DFT results

crystal  symmetry  system  theory  remark  result
(2×1) Si(100) with Cl on every dimer atom, one each  -  etch step (*Ge)SiCl3 → *GeCl + SiCl2(g) (SiCl2 leaving; once the site has reacted with 2 Cl2; Ge in place of two of the site's Si neighbours), 1.18 nm² surface cell  HSE06-D3(BJ)//r2SCAN+rVV10  r2SCAN+rVV10 missed its lab check on barriers; includes the strain of a crowded layer  activation barrier 1.31 eV; reverse barrier from the adsorbed products 0.28 eV; overall activation barrier including product desorption (maximum energy increase from any state to a subsequent one) 1.39 eV
Ge(100)-(2×1), with one SH and one H on each dimer, and every SH on the same side of the row  -  reaction S-H* + MoO2Cl2 → S-MoO2Cl* + HCl (first ligand exchange), 1.28 nm² cell  HSE06-D3(BJ)//r2SCAN+rVV10  r2SCAN+rVV10 missed its lab check on barriers  transition-state energy relative to the adsorbed state 0.73 eV; TS energy vs. separated reactants -0.11 eV; reverse barrier from the adsorbed products 0.25 eV; effective energy barrier including the desorption step (largest climb from any state to any later state) 0.73 eV
breakdown of Ru(C<sub>2</sub>H<sub>5</sub>)(CO)<sub>2</sub> already adsorbed on ruthenium (10-11) into Ru(CO)<sub>2</sub>* and C<sub>2</sub>H<sub>5</sub>*  -  -  rev-vdW-DF2  this method missed its lab check; the barrier may be far too high, as the path may not begin at the reactant's lowest pose  barrier height from the adsorbed reactant to the transition state 0.58 eV
BN  F-43m  vacancy–H complex (Vac<sub>B</sub>–H<sub>i</sub>), charge-state-specific ground-state geometry  hybrid DFT (HSE06)  not checked against measurements  Ω<sub>rel</sub> at q = 0 2.2 Å3; rate of change of formation energy with (001) in-plane biaxial tensile strain at charge 0 -88 meV/%; minimum ∂E<sub>form</sub>/∂ε over orientations, uniaxial tension along [110] with lateral relaxation, charge state 0 -61 meV/%; strain derivative of the defect formation energy for uniaxial stress along [110] (tensile strain positive), charge state 0, maximum over defect orientations -28 meV/%
gaseous Ph  -  name: phenyl radical  ωB97X-D3(BJ)  -  shortest distance between two bonded carbon atoms 1.371 Å; greatest internuclear distance between two C atoms bonded to each other 1.397 Å; carbon–hydrogen bond length 1.084 Å
gas-phase ion-pair formation e⁻ + SnF4(PMe3) → SnF3(PMe3)⁺ (as loosely held pieces) + F⁻ + e⁻  -  -  PBE0-D3(BJ)//ωB97X-D3(BJ)  not checked against measurements  minimum energy thermochemically required for the reaction at 0 K 6.53 eV
gas-phase reaction GeMe3(OSiH3) → GeMe2(OSiH3) + Me  -  -  a collision-limit estimate on PBE0-D3(BJ)  not checked against measurements  log₁₀ of the upper-bound high-pressure-limit rate coefficient in s⁻¹ at 200 °C -17.8; log₁₀ of the upper-bound high-pressure-limit rate coefficient in s⁻¹ at 300 °C -11.5; log₁₀ of the upper-bound high-pressure-limit rate coefficient in s⁻¹ at 400 °C -7.1
tricarbonyl(1,3-cyclohexadiene)ruthenium adsorbed on β-Si3N4(0001) with 6.0 NH2 and 6.0 NH per nm²  -  molecular adsorption, coverage 0.67 nm⁻²  rev-vdW-DF2//r2SCAN+rVV10  not checked against measurements  ΔE<sub>ads</sub> (negative means binding) -0.52 eV